Calculated properties

La$_{3}$Ni$_{4}$Ga$_{2}$ (#12) by r²SCAN → a 10.28 Å, unit-cell edge length b 4.223 Å, c-axis length 8.196 Å, D$_{calc}$ 7.466 g/cm^3, average nearest-neighbor distance ⟨d$_{NN}$⟩ 2.595 Å, β (conventional cell) 98.52 deg
Tl2ZrSe3 (P21/m) by DFT-LDA → computed band-gap energy 0.47 eV